[SCAN] NiRuMoW in Pmmm: formation energy = 0.00 eV per atom
[HSE06 hybrid DFT] GaAgTa in P4/nmm: formation energy = -0.03 eV per atom